With DFT (PBE), we obtain for a (100)-oriented surface of rutile VO2 (space group P4_2/mnm) (slab thickness = 11.5 Å) a density of states within about 0.2 eV of the Fermi level of 0.462 states/eV per atom, a spin polarisation near the Fermi level of 96.57 % and a largest spin moment on one atom of 0.949 μB.

Calculations on zinc-blende CdSe (space group F-43m) with revPBE yield a calculated band gap of 0.57 eV. Experiment gives CdSe (F-43m) a band gap of 1.7 eV (sphalerite, 300 K, direct).

With HSE06@PBE, we obtain for a sheet of In2TeSe (space group Cm) (1 layer) a calculated band gap of 2.07 eV.

With DFT (PBE), we obtain for the (100) surface of LiYAlSi2 (space group Imm2) (8.1 Å film) a work function of 3.77 eV.

With DFT (PBEsol), we obtain for Ga3AlInAsSb4 (space group Cm) a formation energy of -0.14 eV/atom.

With DFT (PBEsol), we obtain for a (010)-oriented surface of Na2ZnSnO4 (space group C2/m) (slab thickness = 6.3 Å) a mean distance to the nearest neighbour of 2.076 Å, a distance between the film's outermost nuclei of 4.950 Å and a shortest distance between two atoms of 1.939 Å.

Calculations on the O_Cl defect in ZrPCl (space group P3m1) ((0001)-oriented, in-plane biaxial strain of +2.4%, 1 of 9 sites doped) with HSE03 (remark: doubtful) yield a net spin moment of the cell of 1 μB.

Calculations on Zr2SiGeO8 (space group I-4) with DFT-LDA yield a calculated band gap of 4.05 eV.

With SevenNet-l3i5 (machine-learned potential), we obtain for the V_Cu^0 defect in La2CuO4 (space group Cmce) (pure-element reservoirs, 28-atom supercell) a formation energy of 0.76 eV.

With PBE+D3(BJ), we obtain for a (001) slab of Ca2CuO3 (thickness ≈ 12 Å, Mg substituted for the outermost Ca) (remark: doubtful) a density of states within about 0.2 eV of the Fermi level of 0.112 states/eV per atom.

With SevenNet-0+D3(BJ) (machine-learned potential), we obtain for the Hf_Nb defect in K2TaNbO6 (space group R3m) (1/4 substitution) a substitution energy of -1.47 eV.

With DFT (PBE), we obtain for a (001)-oriented surface of c-TiS2 (slab thickness = 9.6 Å) a calculated smallest direct gap of 0.204 eV.

Calculations on Sc5InN6 (space group C2/m) with DFT-LDA (remark: doubtful: the gap is so narrow that the bands may be inverted) yield an electron effective mass of 0.24 m_e.

With PW91, we obtain for the (100) surface of Ga2NP (space group Pmn21) (5.2 Å film) (remark: doubtful: it includes the strain energy of another functional's geometry) a surface energy of 0.80 J/m2.

Calculations on the Ag_Cd defect in Nb2Cd3P4 (space group P-43m) (1/12 substitution) with r2SCAN meta-GGA yield a substitution energy of -0.06 eV.

Calculations on the (100) surface of NbVO5 (space group Pmn21) (3.7 Å film) with DFT (PBE) yield an ionization potential of 7.05 eV.

Calculations on a (11-20)-oriented surface of HgZnSe2 (space group P3m1) (slab thickness = 4.1 Å) with revPBE yield an electron affinity of 3.36 eV.

With DFT-LDA, we obtain for a two-dimensional crystal of Mo2S3Se (space group Pm) (1L nanosheet) an electron effective mass of 0.47 m_e.

With DFT-LDA, we obtain for a sheet of BiSbSTe2 (space group R3m) (1 layer) a calculated smallest direct gap of 1.195 eV.

Calculations on a (100)-oriented surface of CaNiZnP2 (space group I-4m2) (slab thickness = 7.7 Å) with r2SCAN meta-GGA yield a work function of 3.63 eV.

Calculations on NbW6 (space group Fmmm) with AM05 yield a calculated band gap of 0.00 eV.

With DFT (PBEsol), we obtain for a (100)-oriented surface of Zr4CAs4 (space group I4/mmm) (slab thickness = 7.0 Å) a work function of 4.21 eV.

With DFT-LDA, we obtain for the V_Ge^0 defect in SnGeO2 (space group P4/nmm) (pure-element reservoirs, 32-atom supercell) a formation energy of 1.12 eV.

With r2SCAN meta-GGA, we obtain for the (010) surface of Sb4SeTe5 (space group C2/m) (8.5 Å film) (remark: doubtful: it includes the strain energy of another functional's geometry) a surface energy of 0.25 J/m2.